Simulation summary

- cubic Y2O3 in Ia-3, Al on Y's site next to Hf on Y's site, charge 0, spin 1/2, on the Y site with 6 O at a mean 2.28 Å and the Y site with 6 O at a mean 2.28 Å, about C1 symmetry, nucleus: Hf with 6 O at 2.00 to 2.20 Å, part of the defect, 5.19 Å from the atom with the most spin: DD-PBE0 on HSE06 geometries net spin on the atom (in its Voronoi cell) 0.003 electrons
- (111) surface of BaF$_{2}$, reaction Ba* + 2 F* + 2 HCl(g) → Ba vacancy + BaCl2(g) + 2 HF(g) at a top Ba atom (originally bonded to 7 F), 1.48 nm² cell: HSE06-D3(BJ)//r2SCAN+rVV10 (remark: r2SCAN+rVV10 missed its lab check on which materials etch) overall reaction energy per atom removed 5.26 eV
- orthorhombic TiSi (titanium monosilicide) in Pnma, Sb substitutional on Ti, rich limits set by the pure elements or spontaneous vacancies, ignoring other compounds: PBEsol on r2SCAN geometries (remark: not checked against measurements) solution energy (Ti-rich, Sb from bulk Sb) 4.90 eV, solution energy (Si-rich, Sb from bulk Sb) 3.19 eV
- wurtzite aluminum nitride in P6$_{3}$mc, antisite Al on the N sublattice, charge +4: r2SCAN meta-GGA (remark: such values missed their lab check; metastable, as the same atoms form a lower defect) initial-state N 1s binding-energy shift from the perfect crystal (mean over 2 atoms 2.4 Å from the defect's centre) 2.96 eV, initial-state N 1s binding-energy shift from the perfect crystal (mean over 2 atoms 2.5 Å from the defect's centre) 2.94 eV, initial-state N 1s binding-energy shift from the perfect crystal (one atom 3.5 Å from the defect's centre) 2.12 eV, initial-state N 1s binding-energy shift from the perfect crystal (mean over 2 atoms 3.7 Å from the defect's centre) 1.72 eV, initial-state N 1s binding-energy shift from the perfect crystal (one atom 3.9 Å from the defect's centre) 1.72 eV, initial-state N 1s binding-energy shift from the perfect crystal (one atom 4.4 Å from the defect's centre) 2.75 eV